Computed values

Compound & System & Theory & Remark & Surface binding energy of the adsorbate, E$_{b}$ (negative if bound) [eV] & Shift in adsorption energy vs. the clean surface (positive if weaker) [eV] \\
\hline
Si2Cl6 adsorbed on Si-terminated NbSi2(10-12) precovered with 7.8 Cl per nm² & 1.53 nm² cell & optB88-vdW//rev-vdW-DF2 & the same calculation in rev-vdW-DF2 missed its lab check on clean surfaces; the surface itself rearranges; the layer rearranges into a lower form than its reference & -0.63 & 0.04 \\